First-principles data

HSE03 predicts that a (101)-oriented slab of YNi2Cu4 (film thickness ~8 Å, plane indexed on the ordered lattice, Pd replacing the outermost Cu atoms) has a calculated band gap of 0.0 eV.

SCAN+rVV10 predicts that AgGePS [R3m] has a calculated band gap of 0.0 eV.

HISS gives the (11-20) surface of KBr3 [R-3m] (10.6 Å film) a calculated band gap of 3.7 eV.

HSE06 predicts that the (100) surface plane of CaMnF6 [C2/m] (11.7 Å slab) has a calculated band gap of 5.1 eV.

LDA gives Sr2Sc2Bi2S [I4/mmm] a calculated band gap of 0.0 eV.

r²SCAN+D3(BJ)-ATM+SOC predicts that InAl2PSb2 [Imm2] has a calculated band gap of 1.2 eV.

HISS predicts that the (100) surface plane of Ru2Rh3Pt4 [C2/m] (10.9 Å slab) has a calculated band gap of 0.0 eV.

MGGAC predicts that Cs2Li2SeS [P-1] has a calculated band gap of 3.2 eV.

HSE06 gives the (010) surface plane of PtAu5 [Cmmm] (11.9 Å slab) a calculated band gap of 0.0 eV.

HSE06 predicts that Rb2Hg3Sn2S8 [P-1] (remark: doubtful: it relaxed to a cell whose proportions differ from the given one's by over 8%) has a calculated band gap of 2.7 eV. Measurements on Rb2Hg3Sn2S8 (monoclinic) find a band gap of 2.4 eV.

HSE06 gives a (0001)-oriented slab of BaMo3Te3 (approximately 11 Å thick) a calculated band gap of 0.0 eV.

LDA gives the (100) surface plane of CsRbBi2S4 [C2] (11.8 Å slab) a calculated band gap of 1.8 eV.